Computed values

According to r²SCAN, the (010) surface of double perovskite Ca2FeOsO6 (P21/c) (11.0 Å film) has a largest local spin magnetic moment μ_spin of 3.950 μ_B.

According to r²SCAN, a neutral vacant Ni site (Va(Ni)) (site 2 of 3) in Ni₅Si (#59) (24-atom supercell) has a mean outward NN displacement Δr around the defect of -0.029 Å and a largest host-atom relaxation distance of 0.091 Å.

At the HSE level, the Fe₂CoNi₃(112̄0) surface (#164) (film thickness 7.4 Å) shows a computed E_gap of 0.00 eV.

According to PET-MAD-S 1.6 (machine-learned potential), YAu2Ga2 (P4/nmm) has a volume per atom of 19.5 A^3/atom.

According to vdW-DF-C09, a neutral vacant Cs site (Va(Cs)) in Cs₂ZrCl₄Br₂ (#12) (36-atom supercell, referenced to the pure elements) (remark: doubtful: it includes the strain energy of another functional's geometry) has an energy of formation of 6.09 eV.

According to PET-MAD-S 1.6 (machine-learned potential), Sn on the Al site (Sn(Al)) in Ga₂AlSb₃ (#157) (on 1 of 6 sublattice sites) has a substitution energy of 0.65 eV.

According to PET-OMat-S (machine-learned potential), Ca2Ni (Pnma) has a volume per atom of 28.6 A^3/atom.

According to r²SCAN, Y₄NiPd₃As₄ (#6) (remark: doubtful: the cell and its end members may not have kept one structure) has an YPdAs–YNiAs mixing energy (Pnma endmembers as reference) of 29.14 meV atom⁻¹.